DFT results

Q: What does rev-vdW-DF2//r²SCAN+rVV10 give for the etch step (*O)3Si(CH3) + HF(g) + NH3(g) → (*O)3SiF + CH4(g) + NH3(g) (HF replacing CH3, with NH3 as the proton's relay) on Si-CH3-terminated α-cristobalite SiO2(101) at 4.9 groups nm⁻² (in-plane cell area of 1.63 nm²) (remark: not checked against measurements)?
A: The co-adsorption energy of both molecules before reaction (negative if bound) is -0.94 eV, the reaction energy (from the separated reactants to the separated products) is -1.51 eV, the reaction energy (from the separated reactants to the adsorbed products, before desorption) is -1.88 eV and the desorption energy of both gaseous products is 0.37 eV.

Q: What does HSE06-D3(BJ)//r²SCAN+rVV10 give for the etch step (*Si)Si(OH)3 + H2O(g) + H2O(g) → *SiH + H2O(g) + Si(OH)4(g) (H2O breaking the last Si-Si back bond, with a second H2O as the proton's relay; once the site has reacted with 2 H2O) on H-covered Si(110) with one adatom bound to each topmost Si (in-plane cell area of 1.25 nm²) (remark: not checked against measurements)?
A: The co-adsorption energy of both molecules before reaction (negative if bound) is -0.99 eV.

Task: estimate the r²SCAN+rVV10 result for the etch step (*Ge)SiH2(OH) + HF(g) + H2O(g) → *GeH + H2O(g) + SiH2F(OH)(g) (HF breaking the last Si-Ge back bond, with H2O as the proton's relay) on Ge(111), with one H on each top Ge atom (1.25 nm² cell) (remark: not checked against measurements).
Answer: co-adsorption energy of both molecules before reaction (negative if bound) -0.96 eV, reaction energy (from the separated reactants to the separated products) -1.13 eV, reaction energy (from the separated reactants to the adsorbed products, before desorption) -1.55 eV and desorption energy of both gaseous products 0.42 eV